{"compound": "tetragonal Hf2CoNi3Si4", "space_group": "P-4m2, no. 115", "method": "GGA-PBEsol", "near-Fermi-level density of states (DOS, window half-width ≈ 0.4 eV) [states/eV per atom]": 0.602, "electron spin polarization in an energy window around E_F [%]": 1.32, "polycrystalline shear modulus in the Voigt-Reuss-Hill approximation [GPa]": 87.26, "E_VRH [GPa]": 227.0, "elastic stiffness constant C11 [GPa]": 271.6, "elastic stiffness constant C12 [GPa]": 118.9}